- Si2N2O in Cmc21, O on N's site next to a vacancy of N, charge -1, spin 1/2, about C1 symmetry, nucleus: Si with 1 O at 1.68 Å, 2 N at 1.76 to 1.80 Å and 1 Si at 2.36 Å, 2.36 Å from the atom with the most spin: PBEsol on HSE06 geometries Voronoi atomic spin population ρ 0.201 electrons
- slab model of the monoclinic Hf0.5Zr0.5O2 (010) surface (P21/c, free-standing, 6 cation layers), layered Hf/Zr ordering, 1 adsorbed H2O per face, 27 Å² surface cell: PBEsol on r2SCAN+rVV10 geometries (remark: not checked against measurements; sensitive to the arrangement of H) absolute electrostatic potential energy difference between the vacuum regions on either side of the slab 0.23 eV
- the reaction CH2CH* → CH2* + CH* on Si-terminated TaSi2(10-12): rev-vdW-DF2 (remark: not checked against measurements; the surface itself rearranges) ΔEr (each adsorbed species calculated separately) -0.31 eV
- yttrium-doped ZrO2 in the polar Pca2_1 phase, Y on 6.25% of cation sites with compensating V_O on 1.56% of O sites, film orientation (111), biaxial strain -2%, one Zr30Y2O63 SQS, switching path: uniform, via Pbcm, oxygen through the cation planes: DFT-LDA (remark: not checked against measurements) ΔEsw (switching barrier) 121.1 meV per formula unit, energy difference between the reversed and initial states at fixed dopant positions 7.0 meV per formula unit, spontaneous polarisation along c, taken as half the switched charge 66.6 μC cm⁻²
- pair of neutral Mn and Re atoms in vacuum, lowest electronic state found, head-on collision, vs. center-of-mass energy: scalar-relativistic MP2 (remark: not checked against measurements; lacks spin-orbit coupling, which matters here; less sure, as one determinant describes the pair poorly; far from CCSD(T), as second order isn't enough) r_min(E = 3 eV) 1.932 Å
- CH3CH2CH2CH/MoSi2(10-11) (hexagonal phase, Si termination): optB88-vdW//rev-vdW-DF2 (remark: the same calculation in rev-vdW-DF2 missed its lab check) reaction energy of formation from gaseous CH4 and gaseous H2 2.07 eV
- pair of neutral Sc and Re atoms in vacuum, lowest state found, referenced to the free atoms: scalar-relativistic LDA (remark: not checked against measurements) E_int at R = 0.7 Å 635.3 eV, E_int at R = 0.8 Å 365.5 eV, E_int at R = 0.9 Å 213.1 eV
- rock-salt MgO, interstitial O, q = 0: r2SCAN meta-GGA Bader partial charge q on one oxygen atom lying 0.0 Å from the defect center -0.85 e, Bader partial charge q on one oxygen atom lying 1.4 Å from the defect center -0.85 e, avg. Bader charge (3 Mg sites, 1.9 Å from defect center) 1.66 e, avg. Bader charge (3 O sites, 2.5 Å from defect center) -1.66 e, avg. Bader charge (3 Mg sites, 2.7 Å from defect center) 1.66 e, Bader partial charge q on one magnesium atom lying 2.9 Å from the defect center 1.67 e
- F⁻ loss from gaseous GeF4(thf) upon electron attachment to leave GeF3(thf), thf: tetrahydrofuran: PBE0-D3(BJ)//ωB97X-D3(BJ) (remark: not checked against measurements) reaction threshold energy from thermochemistry at 0 K 1.86 eV
- silicon (space group Fd-3m) with a substitutional nitrogen concentration of 1.5×10²¹ atoms/cm³ (3.12 at.%), neutral dopants in a periodic supercell, lattice constants fixed at the undoped r2SCAN values, 3m site symmetry, without SOC: r2SCAN meta-GGA (remark: not checked against measurements; another form is close in energy, and other methods may prefer it) minority-spin VB edge shift (doped − undoped), lowest split level -0.111 eV, spectral weight of the lowest-energy component of the split valence band maximum in the minority-spin channel 56 %, ΔE_VBM (doped − undoped, 2nd-lowest sublevel, minority spin) 0.001 eV, spectral weight of the second-lowest VBM-derived level (minority spin) 23 %
- amorphous InGaZnO4 (quenching rate = 270 K/ps) with one O atom replaced by N, where the host O had bonds of 1.84, 2.05, 2.14 and 2.18 Å to Ga, Zn, In and Zn, respectively: r2SCAN meta-GGA (remark: a learned potential made the glass; not checked against measurements, and a related check on crystals missed; one site in one model) ε(+/−) − Ev 0.17 eV
- gas-phase dissociative ionization e⁻ + CuH(acac) → CuH⁺ + acac + 2 e⁻, acac: acetylacetonato: ωB97M-V//ωB97X-D3(BJ) (remark: not checked against measurements) reaction threshold energy from thermochemistry at 0 K 11.89 eV